Calculated properties

* rhombohedral S2W, +1.2% [11-20] uniaxial strain: LDA (VWN) calculated direct gap Eg,dir 1.787 eV [expt.: unstrained S2W (3R, R3m): smallest direct gap 2.06 eV (77 K, A exciton transition energy, exciton binding not added)]